Simulation summary

r2SCAN gives an O atom (bonded to 1 In, 1 Ga and 2 Zn; 2.56 Å from the defect) at interstitial H (charge -1; as H on metal; nearest metals Ga at 1.6 Å, Ga at 2.0 Å, Zn at 2.6 Å, Zn at 3.1 Å and In at 3.3 Å) in amorphous In-Ga-Zn oxide (In:Ga:Zn = 2:1:3) (remark: not checked against measurements; a learned potential made the glass; usually not the lowest form at this charge; without the cell's charged background, about 0.2 eV higher per unit of positive charge; with the core hole its sign may differ) an initial-state O 1s core-level binding energy shift relative to the O average in the defect-free film of -0.63 eV and a ΔE_B(O 1s, initial state) with respect to the same site in the defect-free cell of -0.10 eV. ωB97M-V//ωB97X-D3(BJ) predicts that the gas-phase ion-pair formation e⁻ + ZrCl2(OEt) → ZrCl(OEt)⁺ + Cl⁻ + e⁻ (remark: not checked against measurements) has a reaction threshold energy from thermochemistry at 0 K of 8.16 eV. PBEsol predicts that perovskite-type SrTiO₃ in which lanthanum replaces 1 of the strontium atoms and aluminum replaces 1 of the titanium atoms in 4 formula units (lowest arrangement found, (001) film clamped to the lattice of SrRuO3, space group P1, pseudocubic axes a ≤ b) (remark: not checked against measurements; for one orientation of the dopants; omits the quantum motion that keeps real SrTiO3 non-polar; includes local shifts around the defects) has an avg. Ti polar shift ∥ a of 0.042 Å, a mean Ti polar displacement ⟨u_b⟩ of 0.001 Å and a polar displacement parallel to c averaged over titanium sites of 0.006 Å. LDA gives B-substituted wurtzite AlN (4.17% cation-site substitution) ((0001)-oriented film at +1% biaxial strain, single Al₄₆B₂N₄₈ special quasirandom structure) (remark: not checked against measurements) a static dielectric constant perpendicular to c at fixed strain of 8.43 and an ε_33^S (static) of 9.88.